Calculated properties

O-vacancy defect near the interface of an amorphous ZrO$_{2}$ film on amorphous SiO$_{2}$, site in the amorphous SiO$_{2}$ film, 4.1 Å off interface 2, CN = 2 (Si)
functional: TASK
remark: one site in one model; shallow levels aren't counted
stable charge state at the VBM of amorphous ZrO$_{2}$: 2 e
stable charge q with the Fermi energy at the amorphous ZrO$_{2}$ conduction-band edge: 0.00 e